Ta4Co2C [Fd-3m, no. 227] by r²SCAN => E_form -0.40 eV per atom
Y2IrPtAl4 [Amm2, no. 38] by r²SCAN => E_form -1.00 eV per atom
Mg5InGa6 [Immm] by r²SCAN => E_form -0.08 eV per atom
MnNp2N3 [Immm, no. 71] by r²SCAN => E_form -1.40 eV per atom